DFT results

crystal, functional, remark, result
BaGeF6(11-20) grown on CaB2O4(101), r²SCAN+rVV10 with HSE06 band edges, -, valence offset (film less substrate) -2.83 eV; conduction offset (film less substrate) -1.49 eV
β-Ga2O3/β-Al0.25In0.25Ga1.5O3 on β-Al0.25In0.25Ga1.5O3(−201), a dielectric-dependent hybrid with spin–orbit coupling, this method failed a lab check: barrier for holes, hole barrier from the first layer into the second -0.076 eV